Zr(NEtMe)4 adsorbed on bare CoSi2(111), ending in a Si-Co-Si trilayer, not dissociated, surface concentration 0.91E14 cm-2 / r2SCAN+rVV10 / minimum Zr-Co distance between adsorbate Zr and surface Co: 3.23 angstrom / minimum N-Si distance between adsorbate N and surface Si: 1.87 angstrom / largest change in Zr-N bond length on adsorption: 0.264 angstrom / largest change in C-N bond length on adsorption: 0.048 angstrom / largest change in C-H bond length on adsorption: -0.016 angstrom
Zr(NMe2)4 adsorbed on bare Co(0001), not dissociated, surface concentration 0.68E14 cm-2 / r2SCAN+rVV10 / minimum Zr-Co distance between adsorbate Zr and surface Co: 2.63 angstrom / minimum N-Co distance between adsorbate N and surface Co: 2.06 angstrom / largest change in Zr-N bond length on adsorption: 0.174 angstrom / largest change in C-N bond length on adsorption: 0.029 angstrom